Computed values

HfN4TiZr2 in P4mm, (110) facet, 11.2 Å thick film / MS-PBEl / average DOS within approximately ±0.2 eV of the Fermi level: 0.376 states/eV per atom
CaCuGa2Pt in P4/nmm, (100) facet, 4.3 Å thick film / DFT-PBEsol (remark: doubtful: the cells may differ in a second way, such as a distortion that only some of them made, so their differences needn't come from the stated change) / average DOS within approximately ±0.2 eV of the Fermi level: 0.565 states/eV per atom
Y2Mo2Ge2C in C2/m, (100) surface, 4.6 Å film / DFT (r2SCAN) / average DOS within approximately ±0.2 eV of the Fermi level: 0.526 states/eV per atom
CoCu3 in P-6m2, (11-20) facet, 5.0 Å thick film / DFT (r2SCAN) / average DOS within approximately ±0.2 eV of the Fermi level: 0.425 states/eV per atom / spin polarization near the Fermi level: -2.14 % / highest spin magnetic moment among all atomic sites: 2.062 μ_B
CNTa4 in C2/m, (010) facet, 7.7 Å thick film / hybrid DFT (HSE06) / average DOS within approximately ±0.2 eV of the Fermi level: 0.469 states/eV per atom
FeCo5, (010) film, about 10 Å thick, with Ni for the outermost Co / DFT-PBEsol / average DOS within approximately ±0.2 eV of the Fermi level: 1.006 states/eV per atom / spin polarization near the Fermi level: -62.25 % / highest spin magnetic moment among all atomic sites: 2.644 μ_B
B3W4 in C2/m, (110) facet, 11.8 Å thick film / MS0 / average DOS within approximately ±0.2 eV of the Fermi level: 0.459 states/eV per atom
PtTa4 in I4/m / DFT (LDA) / average DOS within approximately ±0.2 eV of the Fermi level: 0.765 states/eV per atom